| crystal | symmetry | system | method | remark | binding energy (positive if they attract) [eV] |
|---|---|---|---|---|---|
| Cu | Fm-3m | H-O pair (interstitial H and interstitial O), 108-site supercell, 4.40 Å apart, sharing no host neighbours, H beside 6 Cu, O beside 6 Cu | PBEsol on rescaled r2SCAN geometries | not checked against measurements | 0.009 |